Compound & Case & Method & Remark & Result \\
\hline
aqueous cleavage of the Si-N bond of SiF3-N(SiH3)2 (a cluster model of silicon nitride) by HO2⁻ (keeping its O-O bond) & associative attack at 1 molar etchant, with 3 more water molecules included explicitly & r²SCAN-D4/SMD//B3LYP-D4 & this method missed its lab check & G(TS4) − G(separated reactants) for Si-N cleavage at 25 °C -45.8 kJ/mol; ΔG of the product complex vs. separated reactants (25 °C) -82.3 kJ/mol \\
Si-N bond breaking by acid hydrolysis (H$_{3}$O⁺ in water, Si3N4 cluster model Si(NH$_{2}$)$_{2}$F-NH$_{2}$) & associative attack at 1 molar etchant, with 3 more water molecules included explicitly & r²SCAN-D4/SMD//B3LYP-D4 & this method missed its lab check; the vibrations don't confirm a saddle & relative Gibbs energy of TS4 (Si-O bond forming, 25 °C, separated reactants = 0) -47.0 kJ/mol \\
aqueous cleavage of the Si-O bond of SiF3-OAs(OH)2 (a cluster model of arsenic-doped oxide) by water (helped by H3PO4) & associative attack at 1 molar etchant, with 3 more water molecules included explicitly & ωB97M-V/C-PCM//B3LYP-D4 & this method missed its lab check; in ωB97M-V/SMD it lies below a neighboring minimum, so is no barrier from that side & G(TS4) − G(separated reactants) for Si-O cleavage at 25 °C 29.1 kJ/mol \\
aqueous cleavage of the Si-O bond of Si(CH2Cl)(OH)2-OSiH3 (a cluster model of a low-k film or a silane's monolayer) by HF with H3O⁺ & 3 additional explicit water molecules, 1 M preassociated etchant, associative pathway & PBE0-D3(BJ)/SMD//B3LYP-D4 & this method missed its lab check; the vibrations don't confirm a saddle & G(TS4) − G(separated reactants) for Si-O cleavage at 25 °C 50.6 kJ/mol \\
neutral Si–O bond hydrolysis in SiF$_{3}$–OSi(OH)$_{3}$ (SiO$_{2}$ cluster model) in water & +3 explicit H2O, pure H2O, associative & DLPNO-CCSD(T)/CBS//B3LYP-D4 plus ωB97M-V/SMD solvation & this method missed its lab check & G(TS4) − G(separated reactants) for Si-O cleavage at 25 °C 35.7 kJ/mol; ΔG of the product complex vs. separated reactants (25 °C) 24.9 kJ/mol \\
OH⁻-mediated Si–N bond breaking in the Si(NH$_{2}$)(OH)$_{2}$-NHSiH$_{3}$ cluster model of silicon nitride in water & associative attack at 1 molar etchant, with 3 more water molecules included explicitly & ωB97M-V/SMD//B3LYP-D4 & this method missed its lab check; in ωB97M-V/SMD it lies below a neighboring minimum, so is no barrier from that side & G(TS4) − G(separated reactants) for H transfer at 25 °C 40.4 kJ/mol; Gibbs energy of the fifth transition state relative to the separated reactants (Si-N breaks and H transfer, 25 °C) 39.4 kJ/mol \\
the aqueous cleavage of the Sn-O bond of Sn(OH)3-OSn(OH)3 (a cluster model of SnO2) by NH2OH (by its O) & 3 further explicit waters, etchant at 1 mol/L, a path on which the metal first binds the new group & LC-ωPBE-D3(BJ)/SMD//B3LYP-D4 & this method missed its lab check; no saddle was found, so a constrained structure stands in for it; includes the metal's uptake of water; the metal may hold too few waters; forms with a further bridge, which can be much lower, were left out & G(TS4) − G(separated reactants) for Sn-O cleavage at 25 °C -46.8 kJ/mol \\
Si–N bond cleavage in the silicon nitride cluster model Si(OH)$_{3}$-N(SiH$_{3}$)$_{2}$ by two HF molecules in aqueous solution & 3 additional explicit water molecules, 1 M preassociated etchant, associative pathway & PBE0-D3(BJ)/SMD//B3LYP-D4 & this method missed its lab check & Gibbs energy of the fourth transition state relative to the separated reactants (Si-N breaks and 2 H transfers, 25 °C) 51.1 kJ/mol; ΔG of the product complex vs. separated reactants (25 °C) -19.1 kJ/mol \\
cleavage of the Hf–O bond by aqueous HF$_{2}$⁻ in the Hf(OH)$_{3}$-OHf(OH)$_{3}$ cluster model of HfO$_{2}$ & 1 further explicit water, etchant at 1 mol/L, a path on which the metal first binds the new group & ωB97M-V/SMD//B3LYP-D4 & this method missed its lab check; includes the metal's uptake of water; the metal may hold too few waters; with so few waters the separated reactants lie too high, so the etchant seems too reactive; forms with a further bridge, which can be much lower, were left out & G(TS4) − G(separated reactants) for Hf-O cleavage at 25 °C -82.9 kJ/mol; ΔG of the product complex vs. separated reactants (25 °C) -92.8 kJ/mol \\
Si–F bond cleavage in SiF$_{3}$-F by NH$_{3}$ in aqueous solution & associative attack at 1 molar etchant, with 3 more water molecules included explicitly & PBE0-D3(BJ)/SMD//B3LYP-D4 & this method missed its lab check & Gibbs energy of the fourth transition state relative to the separated reactants (Si-F breaks and 3 H transfers, 25 °C) 12.5 kJ/mol; ΔG of the product complex vs. separated reactants (25 °C) -13.5 kJ/mol \\
aqueous cleavage of the Si-Si bond of SiH(OSiH3)2-SiH3 (a cluster model of silicon's native oxide) by F⁻ & associative attack at 1 molar etchant, with 3 more water molecules included explicitly & ωB97M-V/SMD//B3LYP-D4 & this method missed its lab check & G(TS4) − G(separated reactants) for H transfer at 25 °C 47.2 kJ/mol; ΔG of the product complex vs. separated reactants (25 °C) -93.6 kJ/mol \\
neutral Si–N bond hydrolysis in Si(CH$_{3}$)(NH$_{2}$)$_{2}$–NHSiH$_{3}$ (SiCN cluster model) in water & +3 explicit H2O, pure H2O, associative & PBE0-D3(BJ)/SMD//B3LYP-D4 & this method missed its lab check & G(TS4) − G(separated reactants) for Si-N cleavage at 25 °C 17.9 kJ/mol; ΔG of the product complex vs. separated reactants (25 °C) -36.8 kJ/mol \\
aqueous Si–N bond hydrolysis in the silicon nitride model cluster SiF$_{3}$-NHSiH$_{3}$ with assistance from H$_{2}$PO$_{4}$⁻ & associative attack at 1 molar etchant, with 3 more water molecules included explicitly & ωB97M-V/SMD//B3LYP-D4 & this method missed its lab check; in ωB97M-V/SMD it lies below a neighboring minimum, so is no barrier from that side & G(TS4) − G(separated reactants) for H transfer at 25 °C -35.9 kJ/mol; Gibbs energy of the seventh transition state relative to the separated reactants (H transfer, 25 °C) -32.9 kJ/mol \\
aqueous Si–N cleavage of the Si(NH$_{2}$)$_{3}$-NHSiH$_{3}$ cluster model of SiN_x with water as the reactant and HF as the promoter & associative attack at 1 molar etchant, with 3 more water molecules included explicitly & r²SCAN-D4/SMD//B3LYP-D4 & this method missed its lab check & G(TS4) − G(separated reactants) for Si-N cleavage at 25 °C -19.9 kJ/mol; ΔG of the product complex vs. separated reactants (25 °C) -94.6 kJ/mol \\
combined attack of HF(aq) and H$_{3}$O⁺(aq) that cleaves the Si–N bond in silicon nitride modeled as the cluster Si(NH$_{2}$)$_{2}$(OH)-N(SiH$_{3}$)$_{2}$ & 3 additional explicit water molecules, 1 M preassociated etchant, associative pathway & PBE0-D3(BJ)/SMD//B3LYP-D4 & this method missed its lab check; in ωB97M-V/SMD it lies below a neighboring minimum, so is no barrier from that side & G(TS4) − G(separated reactants) for H transfer at 25 °C -84.4 kJ/mol \\
Si–N bond cleavage by F⁻ in the silicon nitride cluster model Si(NH$_{2}$)$_{2}$F-NHSiH$_{3}$ in aqueous solution & associative attack at 1 molar etchant, with 2 more water molecules included explicitly & DLPNO-CCSD(T)/CBS//B3LYP-D4 plus ωB97M-V/SMD solvation & this method missed its lab check; in ωB97M-V/SMD it lies below a neighboring minimum, so is no barrier from that side & G(TS4) − G(separated reactants) for H transfer at 25 °C 53.9 kJ/mol \\